Calculated properties

Q: What does RPBE//rev-vdW-DF2 give for AlI adspecies on the Al termination of NiAl(100) (remark: the same calculation in rev-vdW-DF2 missed its lab check on binding energies)?
A: The harmonic free energy of adsorption at 10 Pa (200 °C) is -1.30 eV, the harmonic free energy of adsorption at 10 Pa (300 °C) is -1.05 eV and the harmonic free energy of adsorption at 10 Pa (400 °C) is -0.80 eV.